First-principles data

Formula  Functional  Remark  Activation enthalpy of diffusion in the [0001] direction, including any defect formation enthalpy [eV]  Activation energy in the easiest direction minus the bulk value [eV]  ΔQ + E_seg for the direction of lowest activation energy, with ΔQ = Qgb − Q_bulk [eV]
Hf diffusion along the Σ7 (21-30)[0001] symmetric tilt grain boundary in hcp Ru  GGA-PBEsol  the same calculation in r2SCAN missed its lab check; may depend on the cell's width  4.07  -1.05  -3.09